* amorphous SiO2 with 4.1 OH per nm², reaction Mo(cht)(CO)3 → Mo(cht)(CO)2* + CO (Mo(cht)(CO)3 = tricarbonyl(cycloheptatriene)molybdenum) at a full inhibitor layer of trimethoxy(propyl)silane (bound by Si(nPr)(OMe)3 + H* → SiC5H13O2* + CH4O; 2.8 per nm²), less one molecule per cell,, 1.45 nm² cell, gas at 10 Pa: transition-state theory on optB88-vdW//r²SCAN+rVV10 (remark: not checked against measurements; from a constrained structure, not a true saddle; one patch of a glass that a learned potential made; the slab has a lower form; with estimated vibrations) base-10 logarithm of the per-site net rate in s⁻¹ at 150 °C, assuming no competing reactions -5.3, base-10 logarithm of the per-site net rate in s⁻¹ at 250 °C, assuming no competing reactions -4.4, base-10 logarithm of the per-site net rate in s⁻¹ at 350 °C, assuming no competing reactions -3.9